Formula, System, Method, Remark, Result
amorphous InGaZnO4 (cooled at 3 K/ps), "O atom (of a hydroxyl; neighbours Ga at 1.89 Å (which has 4 O), Zn at 2.03 Å (4 O), Zn at 2.13 Å (5 O); H at 1.018 Å; 1.02 Å from the defect) at interstitial H (charge +1; as a hydroxyl; nearest metals Ga at 2.2 Å, Zn at 2.4 Å, Zn at 2.4 Å, Zn at 2.5 Å and In at 2.7 Å), 1 eV broadening, energy scale calibrated to ZnO's measured peak", LAK with a full core hole on r2SCAN geometries, not checked against measurements; a learned potential made the glass, peak cross-section of the O K-edge absorption (the only peak) 1.57 Mb
amorphous In-Ga-O with In:Ga = 1:5, "O atom (neighbours Ga at 1.89 Å (which has 5 O), Ga at 1.95 Å (6 O), Ga at 2.02 Å (5 O)), quenched structure 8, no defects, broadening of 1 eV, energy axis shifted so the ZnO peak matches experiment", r2SCAN with a full core hole, not checked against measurements; a learned potential made the glass, peak cross-section of the O K-edge absorption (1st of 4 peaks) 1.09 Mb; peak cross-section of the O K-edge absorption (2nd of 4 peaks) 0.78 Mb; peak cross-section of the O K-edge absorption (3rd of 4 peaks) 0.68 Mb; peak cross-section of the O K-edge absorption (4th of 4 peaks) 0.48 Mb